* Au3Pd4Sn2 (P-3m1): PET-OMat-S (machine-learned potential) atomic volume 20.8 Å^3/atom
* Sn9C (Cm): PBE atomic volume 32.2 Å^3/atom
* Sn2Si5Ge7 (Imm2), Imm2 order with 48% unlike pairs: r2SCAN atomic volume 23.2 Å^3/atom
* TiNiSi2 (P4/mmm): PBE atomic volume 12.9 Å^3/atom